Computed values

gas-phase reaction Sb(OiPr)3 → SbH(OiPr)2 + Me2CO; r2SCAN-D4//PBE0-D3(BJ) (remark: not checked against measurements); enthalpy change of the reaction at 298 K: 107.6 kJ mol⁻¹
gas-phase reaction BiH2(NHMe) → BiH + MeNH2; CCSD(T)//PBE0-D3(BJ) (remark: not checked against measurements; spin-orbit coupling is treated only roughly); enthalpy change of the reaction at 298 K: -20.7 kJ mol⁻¹